When N migration by the vacancy mechanism in theta-Al2O3 [C2/m] (path: the lowest for long-range travel along one line, on O's site, paired with a vacancy of O, charge -1) is calculated with r²SCAN (remark: not checked against measurements), the diffusion barrier is 4.49 eV. We ran PBEsol on r²SCAN+rVV10 geometries on a short-circuited Pt(111)/Hf₀.₅Zr₀.₅O₂(111)/Pt(111) capacitor with the film in the ferroelectric Pca2_1 phase (6 cation planes thick, ordered alloy, fcc Pt strained to fit the film, abrupt single-domain model, polarization counted from cubic fluorite, with 1/2 O added for each outermost cation at its top interface, polarized away from the top interface) (remark: not checked against measurements; an electrode reconstructed; an electrode reconstructed in the reference capacitor; includes any change in the interface's reconstruction) and found that its formation energy of the O-rich interface from the stoichiometric one, referenced to O₂ at 0 K without correction is -0.74 eV per O added. We ran binary-encounter-Bethe (BEB) theory on G0W0 levels//ωB97X-D3(BJ) on gaseous Ta(NEt)Br3 (name: tribromo(ethylimido)tantalum) (remark: not checked against measurements) and found that its electron collisional ionisation rate coefficient in a Maxwellian plasma with kT_e = 2 eV is 7.1e-16 m³/s, its electron collisional ionisation rate coefficient in a Maxwellian plasma with kT_e = 3 eV is 6e-15 m³/s, its electron collisional ionisation rate coefficient in a Maxwellian plasma with kT_e = 5 eV is 3.9e-14 m³/s and its electron collisional ionisation rate coefficient in a Maxwellian plasma with kT_e = 10 eV is 1.9e-13 m³/s. We ran ωB97X-D3(BJ) on the abstraction Al(CH₃)₃(g) + NH₂(g) → Al(CH₂)(CH₃)₂(g) + NH₃(g) and found that its reacting C-H bond length in reactant 1 is 1.10 Å, its Mayer's bond order for the reacting carbon-hydrogen bond in the first-listed reactant is 0.94, its Hirshfeld charge q_Al in reactant 1 is 0.59 e and its Hirshfeld (stockholder) charge on the carbon atom at the site of reaction in the first reactant is -0.32 e. We ran PBEsol at r²SCAN's lattice on a complex of beryllium at the gallium position and an arsenic vacancy defect (Be_Ga–Vac_As) in CuAu-type In₀.₅Ga₀.₅As (In and Ga in alternate (001) planes (the real alloy is mostly random), charge 0, Cs symmetry) and found that its average Be–As bond length (3 bonds of the defect Be, 64-site supercell, single k-point) is 2.234 Å. We ran harmonic transition-state theory on r²SCAN+rVV10//rev-vdW-DF2 on the reaction Rh(CH2CHCH2)3* → Rh(CH2CHCH2)2(CH2CHCH)* + H* on Rh(111) precovered with 10.2 O per nm² (1.57 nm² cell) (remark: the same calculation in rev-vdW-DF2 missed its lab check on clean surfaces' barriers; any barrier to entering the layer is left out; the slab's lower magnetic state isn't used; may be too fast, as any rise to the separated fragments isn't counted) and found that its log10 γ (reaction probability per gas-phase collision with the surface, no blocking by the layer, 300 °C) is 0.0. We ran RPBE//r²SCAN+rVV10 on the ligand transfer F* + NbCl5 → Cl* + NbFCl4, which hands Cl to the added Zr atom (originally bonded to 6 F) on β-ZrF₄(100) plus one ZrF₄ formula unit (1.54 nm² cell) (remark: r2SCAN+rVV10 missed its lab check on barriers; a higher saddle may lie on the way; a lower path may exist) and found that its intrinsic barrier from the adsorbed state is -0.75 eV, its transition-state energy relative to the separated reactants is 0.37 eV, its reverse reaction barrier with the products still adsorbed is 0.08 eV and its Ea,overall (largest rise from any state to a later one, incl. desorption) is 1.12 eV. We ran harmonic transition-state theory on rev-vdW-DF2 on SiCl₄* dissociation to SiCl₃* + Cl* over Si-precovered, Si-terminated NiSi₂(111) (13.0 adatoms/nm²) (1.15 nm² cell) (remark: this method missed its lab check on clean surfaces' barriers; the surface itself rearranges; the saddle is mainly another motion than the bond's breaking) and found that its 300 °C reverse rate constant per site at unit coverages, log10(k/s⁻¹) is -0.7.